Computed values

formula	case	method	remark	result
α-Al<sub>2</sub>O<sub>3</sub>	N–H defect pair (N<sub>O</sub>–H<sub>i</sub>), charge -1, spin 1/2, about C1 symmetry, nucleus: Al with 6 O at 1.88 to 1.97 Å and 1 H at 1.93 Å, 1.93 Å from the atom with the most spin	DD-PBE0 on HSE06 geometries	this charge is never the stable one; the isotropic part lacks core polarization	a<sub>iso</sub>(²⁷Al) -27.3 MHz; axial part b of the aluminum-27 hyperfine interaction (A∥ = A<sub>iso</sub> + 2b) 3.34 MHz
Si substituting for Sc at the coincidence interface of Al3Sc(111) with Ta-terminated WC-type TaN(0001)	one solute atom per 0.87 nm², matched at 1:4 surface cells, rotated by 0°, TaN strained by -1.6% and -1.6%	RPBE	the same calculation in r2SCAN missed its lab check; an idealized interface, with no sites tried inside the TaN; the conductor would break within itself first	ΔW<sub>sep</sub> per solute atom (Rice-Wang), solute on the Al<sub>3</sub>Sc fracture surface, negative for embrittlement 0.23 eV
aqueous-phase conversion of [MoOF<sub>4</sub>(OH)]⁻ to [MoOF<sub>5</sub>]⁻ by HF with release of H<sub>2</sub>O	-	LC-ωPBE-D3(BJ)/SMD//B3LYP-D4 with no outer waters	not checked against measurements, and ωB97M-V/SMD's mean absolute error on binding constants is 8.1 log units	log K at 25 °C 3.1
gaseous Si(SiCl3)⁻	triplet, anion of: (trichlorosilyl)silicon	PBE0-D3(BJ)//ωB97X-D3(BJ)	the singlet is spin-contaminated, so the true gap is probably about twice this	E(singlet) − E(triplet) 0.22 eV